Computed values

Calculations on PtIn6Ga2O8 (Fm-3m) with r2SCAN+rVV10 yield a volume of 14.7 Å³ per atom.
With GGA-PBE, we obtain for Cs2Pd2CrS4 (Cmcm) a density of 4.32 g/cm³, an energy above competing phases of 24 meV/atom and a cohesive energy of 3.59 eV/atom.
Calculations on Cs3Fe4O7(OH)·H2O (P1) with GGA-PBE yield a net magnetic moment of 0.00 μB per atom.
Calculations on Cs2TlAlF6 (Fm-3m) (gap: G0W0) with the Bethe-Salpeter equation (on r2SCAN's bands) yield a binding energy of the lowest singlet exciton by the Bethe-Salpeter equation of 1.764 eV, a height of the first bright exciton above the lowest singlet of 0.000 meV, a total oscillator strength of the first bright exciton of 10.80 per nm³, a best-polarised oscillator strength of the first bright exciton of 10.8 per nm³ and a height of the lowest singlet exciton above the lowest triplet of 1466.5 meV.
With HSE, we obtain for Cs6Cd2O5 (C2/m) a theoretical band gap of 2.65 eV.
Calculations on Ni2CoF6 (P42/mnm) with r2SCAN+U yield a largest altermagnetic splitting of 0.19 eV, a mean altermagnetic splitting of 0.040 eV and a lead of the best altermagnetic order over the best other of 4.2 meV per magnetic atom.
With GGA-PBE, we obtain for CsLi2GdI6 (R-3) a largest atomic moment of 6.91 μB, a magnetisation of 0.17 T and a lead of parallel spins over the best other order of 0.0 meV per magnetic atom.
With PET-OMat, Reuss's bound at 300 K (on a structure that the potential relaxed and DFT didn't), we obtain for InVF6 (Imma) a Reuss bulk modulus at 300 K by a learned potential of 44 GPa.
Calculations on Ba2CuF6 (Cmce) with r²SCAN yield a formation energy of -3.43 eV per atom.
With r²SCAN, we obtain for Li2MnF6 (lithium hexafluoromanganate(IV)) (I41/amd) a density of 1.52 g/cm³, an energy above competing phases of 111 meV/atom and a cohesive energy of 4.15 eV/atom.
With r²SCAN, we obtain for MnFeTaO6 (P-421m) a net magnetic moment of 0.00 μB per atom.
With r2SCAN+U+rVV10, we obtain for MnCl2 (Pn-3m) a formation energy of -1.45 eV per atom. As measured, MnCl2 (R-3m) has a formation enthalpy of -481.3 kJ/mol (298 K).